## monoclinic yttrium zinc silicide (Y3Zn4Si2) in C2/m
r²SCAN results
Vzz at the Si nucleus: -1.38 ×10²¹ V/m²
asymmetry parameter η of the Si EFG tensor: 0.58

## Ti4AlC2Sb in P-6m2
r²SCAN results
Vzz at the Sb nucleus: -26.6 ×10²¹ V/m²
asymmetry parameter η of the Sb EFG tensor: 0.00
Sb quadrupolar coupling constant CQ (absolute value): 350 MHz
maximum antimony nuclear quadrupole resonance (NQR) frequency: 105 MHz

## SrNi2Rh in Pmmn
r²SCAN results
Vzz at the Sr nucleus: -9.02 ×10²¹ V/m²
asymmetry parameter η of the Sr EFG tensor: 0.09
Sr quadrupolar coupling constant CQ (absolute value): 66.5 MHz
maximum strontium nuclear quadrupole resonance (NQR) frequency: 11.1 MHz
Vzz at the Ni nucleus: -2.30 ×10²¹ V/m²
asymmetry parameter η of the Ni EFG tensor: 0.28

## monoclinic Sr3Se2I2 in C2/m
r2SCAN+rVV10 results
Vzz at the Se nucleus: -1.10 ×10²¹ V/m²
asymmetry parameter η of the Se EFG tensor: 0.22
Vzz at the I nucleus: 7.61 ×10²¹ V/m²
asymmetry parameter η of the I EFG tensor: 0.66
I quadrupolar coupling constant CQ (absolute value): 127 MHz
maximum iodine nuclear quadrupole resonance (NQR) frequency: 35.4 MHz

## orthorhombic La7AsS5 in Cmcm
r2SCAN+rVV10 results
Vzz at the As nucleus: 6.25 ×10²¹ V/m²
asymmetry parameter η of the As EFG tensor: 0.70
As quadrupolar coupling constant CQ (absolute value): 47.0 MHz
maximum arsenic nuclear quadrupole resonance (NQR) frequency: 25.4 MHz

## triclinic barium tin vanadium fluoride (BaSnVF6) in P1
r2SCAN+U results
Vzz at the V nucleus: -1.59 ×10²¹ V/m²
asymmetry parameter η of the V EFG tensor: 1
V quadrupolar coupling constant CQ (absolute value): 2.00 MHz
maximum vanadium nuclear quadrupole resonance (NQR) frequency: 0.382 MHz

## orthorhombic Mg5InSn2 intermetallic in Immm
r²SCAN results
Vzz at the In nucleus: -10.3 ×10²¹ V/m²
asymmetry parameter η of the In EFG tensor: 0.93
In quadrupolar coupling constant CQ (absolute value): 192 MHz
maximum indium nuclear quadrupole resonance (NQR) frequency: 29.6 MHz
Vzz at the Sn nucleus: 17.1 ×10²¹ V/m²
asymmetry parameter η of the Sn EFG tensor: 0.82

## orthorhombic Zr2RhPt5 intermetallic in Pbam
r²SCAN results
Vzz at the Zr nucleus: -0.44 ×10²¹ V/m²
asymmetry parameter η of the Zr EFG tensor: 0.29
Zr quadrupolar coupling constant CQ (absolute value): 1.87 MHz
maximum zirconium nuclear quadrupole resonance (NQR) frequency: 0.551 MHz
Vzz at the Rh nucleus: -4.28 ×10²¹ V/m²
asymmetry parameter η of the Rh EFG tensor: 0.26

## triclinic MgFe4(PO4)4 in P-1
r2SCAN+U results
Vzz at the Mg nucleus: -1.53 ×10²¹ V/m²
asymmetry parameter η of the Mg EFG tensor: 0.50
Mg quadrupolar coupling constant CQ (absolute value): 7.35 MHz
maximum magnesium nuclear quadrupole resonance (NQR) frequency: 2.11 MHz

## tetragonal ScCu2 intermetallic in I4/mmm
r²SCAN results
Vzz at the Sc nucleus: 0.50 ×10²¹ V/m²
asymmetry parameter η of the Sc EFG tensor: 0.00
Sc quadrupolar coupling constant CQ (absolute value): 2.65 MHz
maximum scandium nuclear quadrupole resonance (NQR) frequency: 0.567 MHz
Vzz at the Cu nucleus: -1.07 ×10²¹ V/m²
asymmetry parameter η of the Cu EFG tensor: 0.00

## rhombohedral rubidium yttrium plutonium selenide (Rb3Y3PuSe8) in R-3m
r2SCAN+rVV10 results
Vzz at the Rb nucleus: -4.90 ×10²¹ V/m²
asymmetry parameter η of the Rb EFG tensor: 0.36
Rb quadrupolar coupling constant CQ (absolute value): 15.8 MHz
maximum rubidium nuclear quadrupole resonance (NQR) frequency: 8.09 MHz
Vzz at the Y nucleus: 1.76 ×10²¹ V/m²
asymmetry parameter η of the Y EFG tensor: 0.38

## BaGa2Se4 in I422
r2SCAN+rVV10 results
Vzz at the Ba nucleus: 3.96 ×10²¹ V/m²
asymmetry parameter η of the Ba EFG tensor: 0.00
Ba quadrupolar coupling constant CQ (absolute value): 22.6 MHz
maximum barium nuclear quadrupole resonance (NQR) frequency: 11.3 MHz
Vzz at the Ga nucleus: -1.26 ×10²¹ V/m²
asymmetry parameter η of the Ga EFG tensor: 0.76

## monoclinic VFe4Ga intermetallic in C2/m
r²SCAN results
Vzz at the V nucleus: 1.29 ×10²¹ V/m²
asymmetry parameter η of the V EFG tensor: 0.22
V quadrupolar coupling constant CQ (absolute value): 1.62 MHz
maximum vanadium nuclear quadrupole resonance (NQR) frequency: 0.344 MHz
Vzz at the Ga nucleus: 3.76 ×10²¹ V/m²
asymmetry parameter η of the Ga EFG tensor: 0.27

## monoclinic Ba3AsS in P2_1/m
r2SCAN+rVV10 results
Vzz at the As nucleus: -5.52 ×10²¹ V/m²
asymmetry parameter η of the As EFG tensor: 0.23
As quadrupolar coupling constant CQ (absolute value): 41.5 MHz
maximum arsenic nuclear quadrupole resonance (NQR) frequency: 20.9 MHz
Vzz at the S nucleus: -0.26 ×10²¹ V/m²
asymmetry parameter η of the S EFG tensor: 0.33

## orthorhombic RhPd2 intermetallic in Immm
r²SCAN results
Vzz at the Rh nucleus: 1.45 ×10²¹ V/m²
asymmetry parameter η of the Rh EFG tensor: 0.31
Vzz at the Pd nucleus: 0.92 ×10²¹ V/m²
asymmetry parameter η of the Pd EFG tensor: 0.71
Pd quadrupolar coupling constant CQ (absolute value): 14.7 MHz
maximum palladium nuclear quadrupole resonance (NQR) frequency: 4.08 MHz

## tetragonal titanium rhodium zinc silicide (TiRh4Zn2Si) in P4/mmm
r²SCAN results
Vzz at the Ti nucleus: 0.62 ×10²¹ V/m²
asymmetry parameter η of the Ti EFG tensor: 0.00
Ti quadrupolar coupling constant CQ (absolute value): 3.69 MHz
maximum titanium nuclear quadrupole resonance (NQR) frequency: 0.791 MHz
Vzz at the Rh nucleus: -1.81 ×10²¹ V/m²
asymmetry parameter η of the Rh EFG tensor: 0.86